DFT results

## rhombohedral In2Zn2S5 (space group R3m)
HSEsol results
cell parameter a: 3.856 Å
cell length c: 45.089 Å
observed: a = 3.85, c = 46.27 Å (IIIa, 300 K)

## chalcopyrite copper gallium disulfide
PBE results
isotropic shear modulus: 36.2 GPa
polycrystalline elastic modulus E: 93.6 GPa
aggregate Poisson's ratio: 0.293
C11: 105 GPa
C12: 59.9 GPa
C13: 60.7 GPa